First-principles data

At the PBE+D3(BJ) level, trigonal BrCa$_2$Cl$_3$ (space group P3m1, trigonal) shows an elastic constant C13 of 8.64 GPa, an elastic constant C33 of 17.68 GPa and an elastic constant C44 of 5.61 GPa.